Formula & System & Theory & Remark & Result \\
\hline
amorphous Ta₂O₅ surface with an OH density of 4.7 nm⁻² & reaction O-H* + MoCl5 → O-MoCl4* + HCl at a full inhibitor layer of acetic acid (bound by AcOH + OH* → C2H3O2* + H2O; 3.9 per nm²), less one molecule per cell,, 1.27 nm² cell & r2SCAN+rVV10 & not checked against measurements; one patch of a glass that a learned potential made; the slab has a lower form & E_TS − E(separated reactants) -0.57 eV; energy barrier with respect to the adsorbed state 1.15 eV; E_TS(inhibited) − E_TS(uninhibited), each at its best site 1.58 eV; ΔE_r for forming the adsorbed products from the non-interacting reactants -1.47 eV; E(separated products) − E(separated reactants) -1.18 eV \\
bare W(110) & reaction [C6H5N]H* + Hf(MeCp)2Me(OMe) → [C6H5N]Hf(MeCp)2(OMe)* + CH4 (Hf(MeCp)2Me(OMe) = methoxo(methyl)bis(methylcyclopentadienyl)hafnium) at a full inhibitor layer of aniline (bound by aniline → C6H6N* + ½ H2; 2.0 per nm²), 1.48 nm² cell & optB88-vdW//r2SCAN+rVV10 & not checked against measurements; a spectator ligand has slipped on or left its metal & E_TS − E(separated reactants) 0.22 eV; energy barrier with respect to the adsorbed state 1.41 eV \\
amorphous HfO₂ surface with an OH density of 6.7 nm⁻² & reaction O-H* + HfI4 → O-HfI3* + HI at a full inhibitor layer of acetylacetone (enol) (bound by Hacac + OH* → C5H7O2* + H2O; 3.3 per nm²), 1.19 nm² cell & rev-vdW-DF2//r2SCAN+rVV10 & not checked against measurements; a surface atom is drawn up, over an unknown barrier; an unconfirmed saddle; one patch of a glass that a learned potential made & E_TS − E(separated reactants) 0.72 eV; energy barrier with respect to the adsorbed state 1.21 eV; E_TS(inhibited) − E_TS(uninhibited), each at its best site 2.45 eV \\
bare Ru(0001) & reaction Hf(NO3)4 → HfN4O12* (with its ring open) at a full inhibitor layer of aniline (bound by aniline → C6H6N* + ½ H2; 1.9 per nm²), less one molecule per cell,, 1.57 nm² cell & rev-vdW-DF2//r2SCAN+rVV10 & not checked against measurements; from a constrained structure, not a true saddle & E_TS − E(separated reactants) -3.38 eV \\
amorphous Si₃N₄ film surface with NH₂ and NH site densities of 4.3 and 4.3 nm⁻², respectively & reaction [C6H5O]* + MoO2Cl2 → Cl* + [C6H5O]MoO2Cl at a full inhibitor layer of phenol (bound by phenol → C6H5O* + H*; 1.7 per nm²), 1.16 nm² cell & optB88-vdW//r2SCAN+rVV10 & not checked against measurements; its edge-sharing tetrahedra may be unusually reactive; one patch of a glass that a learned potential made; the slab has a lower form & E_TS − E(separated reactants) 0.62 eV; energy barrier with respect to the adsorbed state 2.01 eV; ΔE_r for forming the adsorbed products from the non-interacting reactants -0.55 eV; E(separated products) − E(separated reactants) 0.56 eV \\
methyl-functionalized amorphous SiO₂ (model of SiOCH) with 2.8 Si-CH₃/nm² and 1.4 OH/nm² & reaction Ru(tmm)(CO)3 → Ru(tmm)(CO)2* + CO (Ru(tmm)(CO)3 = tricarbonyl(trimethylenemethane)ruthenium) at a full inhibitor layer of 1,3-dimethylimidazol-2-ylidene (bound by IMe + H* → C5H9N2*; 0.7 per nm²), 1.45 nm² cell & r2SCAN+rVV10 & not checked against measurements; an unconfirmed saddle; one patch of a glass that a learned potential made; the slab may have a lower form & E_TS − E(separated reactants) 1.13 eV; energy barrier with respect to the adsorbed state 1.68 eV; E_TS(inhibited) − E_TS(uninhibited), each at its best site -0.07 eV \\
low-k organosilicate glass (SiCOH) with a 2:3 CH3:Si ratio (Si₂₇C₁₈O₄₅H₅₄ supercell) & reaction Si-O + H2 → Si-H + H-O of one molecule with one Si-O bond, at one 1.63 Å bond picked for a low product, with the attacked Si bonded to 3 O and 1 C, and the leaving O to 2 Si at an angle of 140° to the bond & rev-vdW-DF2 on r2SCAN+rVV10 geometries & barely checked against measurements; the glass is a bond-switching model; probably about 0.2 eV too low, to judge by coupled cluster on molecules & transition-state energy relative to the gas-phase molecule and pristine glass 2.38 eV; transition-state energy above the molecule's lowest state beside the bond 2.50 eV \\
bare TiN(100) & reaction [C5H7O2]* + Ru(C6H6)(chd) → [C5H7O2]Ru(C6H6)* + chd (Ru(C6H6)(chd) = (benzene)(1,3-cyclohexadiene)ruthenium) at a full inhibitor layer of acetylacetone (enol) (bound by Hacac → C5H7O2* + ½ H2; 3.4 per nm²), 1.78 nm² cell & rev-vdW-DF2//r2SCAN+rVV10 & not checked against measurements; from a constrained structure, not a true saddle & E_TS − E(separated reactants) 4.99 eV \\